MACE-MPA-0 (machine-learned potential) gives Zr8AlIn3 (Imm2) a ΔEf of -0.29 eV atom⁻¹.

r²SCAN+D3(BJ)-ATM gives orthorhombic barium metaniobate (#55) a ΔEf of -3.14 eV atom⁻¹.

DFT-PBEsol predicts that rhombohedral Al6Pt2W3Nb (#160) has a ΔEf of -0.40 eV atom⁻¹.

DFT (LDA) predicts that trigonal MoW2SiC4 (#156) (remark: doubtful: it includes the strain energy of another functional's geometry) has a ΔEf of 0.43 eV atom⁻¹.

vdW-DF-cx predicts that tetragonal Pb4Ag3LiTe4F4 (#121) (remark: doubtful: it includes the strain energy of another functional's geometry) has a ΔEf of -1.13 eV atom⁻¹.

When AgF (Fm-3m) is measured, the formation enthalpy is -206 kJ/mol (298 K). DFT (r2SCAN) predicts that hexagonal silver fluoride (#194) has a ΔEf of -1.16 eV atom⁻¹.

SCAN+rVV10 predicts that orthorhombic Ga2In2SeS3 (#42) (remark: doubtful: it includes the strain energy of another functional's geometry) has a ΔEf of -0.61 eV atom⁻¹.

DFT (r2SCAN) predicts that monoclinic Al3CuNiPdZr2Hf (#6) has a ΔEf of -0.65 eV atom⁻¹.

PET-OMAD-S (machine-learned potential) predicts that Ag4Au4Al (Cm) has a ΔEf of -0.12 eV atom⁻¹.

DFT-PBEsol predicts that Hf2MoPtSi2 (Pmc21) has a ΔEf of -0.86 eV atom⁻¹.

r²SCAN+SOC predicts that tetragonal Pt2RhTi3 (#123) (remark: doubtful: it includes the strain energy of another functional's geometry) has a ΔEf of -0.89 eV atom⁻¹.

rMS-RPBEl predicts that cubic PdPtZrMg (#216) (remark: doubtful: it includes the strain energy of another functional's geometry) has a ΔEf of -0.88 eV atom⁻¹.

MS1 predicts that tetragonal Bi4Sr4K2RbCs (#107) (remark: doubtful: it includes the strain energy of another functional's geometry) has a ΔEf of -0.70 eV atom⁻¹.

MACE-MPA-0 (machine-learned potential) predicts that Sc2RuBi (P4/mmm) has a ΔEf of -0.54 eV atom⁻¹.

DFT (r2SCAN) predicts that orthorhombic Sn3Cd5S8 (#25) has a ΔEf of -0.58 eV atom⁻¹.

DFT (LDA) gives rhombohedral LaNa2KI6 (#146) a ΔEf of -1.70 eV atom⁻¹.

DFT-PBEsol gives tetragonal MnW2Ti (#129) a ΔEf of -0.13 eV atom⁻¹.

hybrid DFT (HSE06) predicts that monoclinic Pd2Sc2Ge (#15) (remark: doubtful: it includes the strain energy of another functional's geometry) has a ΔEf of -1.04 eV atom⁻¹.

PET-MAD-S 1.6+D3(BJ) (machine-learned potential) gives monoclinic In2Te4S (#12) a ΔEf of -0.23 eV atom⁻¹.

hybrid DFT (HSE06) gives tetragonal AlZnCuNi (#99) (remark: doubtful: it includes the strain energy of another functional's geometry) a ΔEf of -0.35 eV atom⁻¹.

hybrid DFT (HSE06) predicts that orthorhombic In2BiLaO6 (#31) has a ΔEf of -2.01 eV atom⁻¹.

hybrid DFT (HSE06) gives orthorhombic Zn3ZrSc (#63) (remark: doubtful: it includes the strain energy of another functional's geometry) a ΔEf of -0.30 eV atom⁻¹.

hybrid DFT (HSE06) predicts that CuAg3Pb2Te6 (P1) (remark: doubtful: it includes the strain energy of another functional's geometry) has a ΔEf of -0.14 eV atom⁻¹.

DFT (r2SCAN) gives Nb2Mn3Al (P63/mmc) (remark: doubtful: it includes the strain energy of another functional's geometry) a ΔEf of -0.09 eV atom⁻¹.